First-principles data

B19 VPt (space group Pmma), uniaxial strain ε = +1.5% along [001] by DFT-r2SCAN => d_max from Pt to its first coordination shell 2.820 angstrom, mean transverse strain ε_trans -0.373 %
TaPt2 (space group Immm) by DFT-r2SCAN => d_max from Pt to its first coordination shell 2.873 angstrom